When monoclinic Ru₅CuAl₆ (No. 12) is calculated with r²SCAN+SOC, the DOS near EF (about ±0.4 eV) is 0.494 states/eV per atom. We ran r²SCAN+SOC on the hexagonal BaPdAs (112̄0) surface (No. 187) (6.5 Å film) and found that its WF is 3.04 eV. When a two-dimensional (2D) nanosheet of HgI₂ (mercury diiodide) is calculated with r²SCAN, the valence band maximum below the vacuum level is 6.72 eV. When a substitutional In impurity at the Mn site in monoclinic ScMnF₅ (No. 15) (1 in 4) is calculated with GGA-PBEsol, the net magnetic moment of the simulation cell (spin only) is 16 μB and the maximum local spin moment is 4.247 μB. When a neutral H interstitial in KAuI4 (P21/c) (24-atom cell, from the pure elements) is calculated with HSE (remark: doubtful: it includes the strain energy of another functional's geometry), the energy of formation is 0.86 eV. When L21 ZrCo₂Al is calculated with PBEsol+DMFT, the calculated band-gap energy is 0.00 eV. We ran r²SCAN on a substitutional Re impurity at the Mg site in cubic magnesium dioxide (1 in 8) (remark: doubtful) and found that its ΔE_sub is 3.02 eV. When a neutral Ge interstitial in Sc7Ge2Te2 (Imm2) (33-atom cell) is calculated with HSE, the DOS near EF (about ±0.4 eV) is 0.581 states/eV per atom.